When yttrium scandium indium nitride (Y2ScInN4) (I-4m2, No. 119) (biaxial ε∥ = +3%, (001) plane) is calculated with DFT (PBE), the strain energy Es is 20.08 meV atom⁻¹ and the mean in-plane stress σ∥ (positive = tensile) is 7.317 GPa.
We ran DFT (PBEsol) on 2H-AlP (under 1.5 GPa) and found that its static dielectric constant is 10.6. Experimentally, AlP (F-43m) at ambient pressure has a static permittivity of 9.8 (300 K).
We ran PET-OMat-S (machine-learned potential) on L12 NbCo3 and found that its mean atomic volume is 12.1 Å^3/atom.
We ran DFT (PBE) on iron cobalt boride (FeCoB2) (Pmn21, No. 31) (biaxial ε∥ = +2%, (001) plane) and found that its electronic DOS in a window of about ±0.2 eV centered on the Fermi energy is 0.614 states/eV per atom, its DOS spin polarization near EF is -67.26 % and its highest spin moment of any atom is 1.204 μ_B.
We ran DFT (PBE) on β-Ge3N4 (biaxial ε∥ = -1%, (0001) plane) and found that its out-of-plane strain ε⊥ for the (0001) orientation is 0.495 %.
We ran vdW-DF on SiGe (Pmm2) (+1.6% biaxial strain in the (001) plane) and found that its calculated lowest direct bandgap is 0.431 eV.
We ran DFT (PBE) on ZrGeO4 (Pmc21) and found that its electron effective mass is 0.47 mₑ.
When AuCuSn8 intermetallic (C222, No. 21) (-1.6% [010] uniaxial strain) is calculated with DFT (PBE), the unit-cell parameter a is 6.587 angstrom, the b-axis lattice constant is 11.64 angstrom, the c is 6.619 angstrom, the ρ is 7.920 g/cm3, the average nearest-neighbour interatomic distance is 2.820 angstrom and the shortest Sn–neighbor distance in the first coordination shell is 2.805 angstrom.
When gallium indium antimonide (GaInSb2) (P3m1, No. 156) is calculated with PET-MAD-S 1.6 (machine-learned potential), the lowest zone-center optical phonon frequency (negative if imaginary) is 40.79 cm-1.
We ran PET-OMat-S (machine-learned potential) on chromium gallium boride (Cr3GaB4) (Pmmm, No. 47) and found that its mean atomic volume is 8.8 Å^3/atom.
When vanadium tungsten selenide (VWSe4) (P-6m2, No. 187) is calculated with rev-vdW-DF2, the ρ is 7.499 g/cm3, the average nearest-neighbour interatomic distance is 2.518 angstrom, the unit-cell parameter a is 3.310 angstrom, the c is 12.86 angstrom and the mean distance d_avg of the 6 nearest atoms from the W site is 2.546 angstrom.
When tantalum niobium oxide (TaNbO5) (P21/m, No. 11) ([001], [010] shear strain component = +0.75%) is calculated with PET-OMAD-S (machine-learned potential), the strain energy Es is 0.052 meV atom⁻¹ and the shear component of the stress tensor is 0.142 GPa.
We ran PET-OMat-S (machine-learned potential) on CaGa2 intermetallic (P63/mmc, No. 194) (biaxial ε∥ = +1%, (0001) plane) (remark: without LO-TO splitting) and found that its highest-frequency Γ mode without LO–TO splitting is 223 cm-1.
When SiC3 (P-4m2) is calculated with Tersoff (force field), the mean atomic volume is 8.8 Å^3/atom.
We ran PET-OMAD-S (machine-learned potential) on ZrVC2 (P4/mmm) and found that its formation energy per atom is -0.55 eV/atom.
We ran r2SCAN+D4 on MgAg2 intermetallic (Cmcm, No. 63) and found that its electronic DOS in a window of about ±0.2 eV centered on the Fermi energy is 0.303 states/eV per atom.
When YScBN3 (I4mm, No. 107) is calculated with DFT (PBEsol), the mean atomic volume is 11.7 Å^3/atom.
We ran r2SCAN meta-GGA on TiSi3O8 (P-4m2, No. 115) (Pmm2 ordered phase) and found that its unit-cell parameter a is 5.377 angstrom, its c is 7.714 angstrom, its ρ is 1.937 g/cm3 and its average nearest-neighbour interatomic distance is 1.625 angstrom.
We ran DFT (PBEsol) on calcium copper aluminum antimonide (CaCuAlSb2) (P3m1, No. 156) (biaxial ε∥ = -0.75%, (0001) plane) and found that its electronic DOS in a window of about ±0.2 eV centered on the Fermi energy is 0.120 states/eV per atom, its strain energy Es is 1.368 meV atom⁻¹ and its mean in-plane stress σ∥ (positive = tensile) is -1.022 GPa.
We ran DFT (PBE) on LiMg2Ga intermetallic (Fm-3m, No. 225) and found that its electronic DOS in a window of about ±0.2 eV centered on the Fermi energy is 0.291 states/eV per atom, its ⟨vF⟩ is 7.012 10⁵ m/s, its modulus of rigidity (Hill average) is 20.33 GPa, its Young's modulus (Voigt–Reuss–Hill average) is 52.16 GPa, its c11 is 51.35 GPa and its c12 is 34.29 GPa.
We ran HSEsol on Cd4Zn3SeTe6 (R3m, No. 160) and found that its calculated lowest direct bandgap is 1.170 eV.
We ran GLLB-SC on a two-dimensional structure of W2MoS5Se (uniaxial strain of -0.5% parallel to the shortest primitive vector) and found that its calculated band gap is 2.40 eV.
When Pt3Zn3Sn2 (Pmm2) (-1% uniaxial strain along [100]) is calculated with DFT-LDA, the electronic DOS in a window of about ±0.2 eV centered on the Fermi energy is 0.324 states/eV per atom.
We ran DFT-LDA on WMoSeTe3 (P3m1) (+1.5% shear strain between [11-20] and [1-100]) and found that its calculated lowest direct bandgap is 1.011 eV.